[MACE-MPA-0 (machine-learned potential)] Sc-Pt-Ag compound ScPt6Ag [P4/mmm], (001)-plane biaxial strain: -0.8%: volume = 16 Å³ per atom